Calculated properties

DFT-LDA run on SiO₂ (space group P1, triclinic), -1% biaxial strain in the (001) plane finished: theoretical band gap = 6.78 eV; vs expt.: unstrained SiO2 (phase not stated): band gap 9.0 eV (300 K)
DFT (PBEsol) run on Co₂SiO₄ (space group Fd3̄m, cubic) finished: density = 5.333 g/cm³, mean distance to the nearest neighbour = 1.772 Å, lattice constant a = 8.057 Å, mean distance from the Co site to its 6 nearest neighbours = 2.068 Å; vs expt.: density 5.17 g/cm³ (spinel), a = 8.138 Å (γ (spinel), 300 K, X-ray diffraction)
rVV10 run on Janus SnSSe (space group P3m1) finished: volume = 25.3 Å³ per atom
PET-OMat-S (machine-learned potential) run on Hf₃Ni₄ (space group R3̄, rhombohedral) finished: lowest optical phonon at the zone centre (negative if imaginary) = 56.77 cm⁻¹
PBEsol0 run on InGaS₂ (space group Pmn2₁, orthorhombic) finished: theoretical smallest direct gap = 3.164 eV
DFT (PBEsol) run on Co₂Ni₃Si₁₀ (space group R3̄m, rhombohedral), +1.6% biaxial strain in the (0001) plane finished: lattice constant a = 3.834 Å, lattice constant c = 45.94 Å, density = 4.896 g/cm³, mean distance to the nearest neighbour = 2.292 Å, shortest distance from Ni to its first shell of neighbours = 2.302 Å, longest distance from Ni to its first shell of neighbours = 2.392 Å
PET-OMAD-S (machine-learned potential) run on Cu₆GaGe (space group Pmm2, orthorhombic) finished: volume = 12.1 Å³ per atom
PBE+U run on MgV₂Nb₂O₉ (space group Cmc2₁, orthorhombic) finished: largest spin moment on one atom = 1.880 μB
DFT (PBEsol) run on Mg₂Zn₃S₅ (space group R3m, rhombohedral), +3% biaxial strain in the (0001) plane, other dimensions held finished: electron effective mass = 0.19 electron masses
Tersoff (force field) run on GeSi2 (space group Cm), +2% uniaxial strain along [100] finished: volume = 21.1 Å³ per atom
rev-vdW-DF2 run on Al₄PAs₂Sb (space group Pmm2, orthorhombic) finished: theoretical band gap = 1.02 eV
PW91 run on CdSiNSb (space group P3m1, trigonal) finished: lowest optical phonon at the zone centre (negative if imaginary) = 66.25 cm⁻¹
r2SCAN meta-GGA run on LaIrGe (space group I4₁md, tetragonal), +1.6% uniaxial strain along [001] finished: volume = 22.7 Å³ per atom
DFT (PBE) run on MgCl₂ (space group P4₂/mnm, tetragonal), -2% biaxial strain in the (001) plane finished: hole mass (harmonic mean over directions) = 1.481 m_e, energy relative to the unstrained cell = 3.446 meV/atom, mean in-plane stress, positive in tension = -1.246 GPa
PET-MAD-S 1.6 (machine-learned potential) run on MgF₂ (space group Imma, orthorhombic), started as C2/m finished: formation energy = -3.70 eV per atom; vs expt.: MgF2 (rutile, P42/mnm): formation enthalpy -1124 kJ/mol
DFT (PBE) run on TiW (space group Cmmm) (remark: without LO-TO splitting) finished: highest zone-center phonon = 230 cm⁻¹
vdW-DF run on o-HfO₂ (space group Pca2₁, orthorhombic), -0.8% uniaxial strain along [010] finished: energy relative to the unstrained cell = 0.704 meV/atom, uniaxial stress, positive in tension = -2.415 GPa
PET-OMat-S (machine-learned potential) run on Pt₅RuGe₂Si (space group Pm, monoclinic), +1% biaxial strain in the (100) plane finished: energy relative to the unstrained cell = 1.523 meV/atom, mean in-plane stress, positive in tension = 1.527 GPa
DFT (PBEsol) run on Pr (space group Fm-3m) finished: bulk modulus = 24 GPa; vs expt.: Pr (P63/mmc): bulk modulus 28.7 GPa (298 K)
DFT (PBE) run on ScGaO₃ (space group R32, rhombohedral) finished: lowest optical phonon at the zone centre (negative if imaginary) = 157.8 cm⁻¹
GFN1-xTB (tight binding) run on MoSSe (space group P3m1, trigonal) (remark: doubtful: it relaxed to a cell whose proportions differ from the given one's by over 8%) finished: volume = 19.0 Å³ per atom
PBE+D3(BJ) run on Sb₂Te₃ (space group R3̄m, rhombohedral), +1% biaxial strain in the (0001) plane, other dimensions held finished: mean distance to the nearest neighbour = 3.048 Å, shortest distance from Te to its first shell of neighbours = 3.019 Å, longest distance from Te to its first shell of neighbours = 3.166 Å
DFT (PBEsol) run on TaNb₃C₄ (space group Pm3̄m, cubic) finished: bulk modulus = 329 GPa
DFT (PBE) run on InTe, 2D sheet, on the lattice of InSe finished: theoretical band gap = 1.27 eV
LDA (VWN) run on AlNbN₂ (space group R3̄m, rhombohedral) finished: theoretical band gap = 0.00 eV
SevenNet-l3i5 (machine-learned potential) run on AgPO₃ (space group R3m, rhombohedral) (remark: doubtful: the cell is unstable against strain in DFT) finished: elastic constant C11 = 10.76 GPa, elastic constant C12 = 70.07 GPa, elastic constant C13 = 9.99 GPa, elastic constant C33 = 31.19 GPa, elastic constant C44 = -37.78 GPa
HSE06@PBE run on Si₅C₄Ge (space group I4̄, tetragonal), -1% biaxial strain in the (001) plane finished: theoretical smallest direct gap = 1.670 eV
DFT (PBE) run on HfNbN₂ (space group P6̄m2, hexagonal) finished: lattice constant a = 3.053 Å, lattice constant c = 5.561 Å, density = 11.08 g/cm³, mean distance to the nearest neighbour = 2.233 Å, shortest distance from Hf to its first shell of neighbours = 2.269 Å, longest distance from Hf to its first shell of neighbours = 2.269 Å
r2SCAN meta-GGA run on MoVS₄ (space group P6̄m2, hexagonal) finished: density of states within about 0.2 eV of the Fermi level = 0.136 states/eV per atom, spin polarisation near the Fermi level = -52.94 %, largest spin moment on one atom = 0.921 μB
r²SCANh run on PbBe4SSe4 (space group Imm2) finished: theoretical smallest direct gap = 1.666 eV
GLLB-SC run on Ca₂OS (space group P4̄m2, tetragonal) finished: electron effective mass = 0.53 electron masses
PET-OMat-S (machine-learned potential) run on Ge₂Bi₂Te₅ (space group Cm, monoclinic), +1% biaxial strain in the (100) plane finished: energy relative to the unstrained cell = 1.522 meV/atom, mean in-plane stress, positive in tension = 0.687 GPa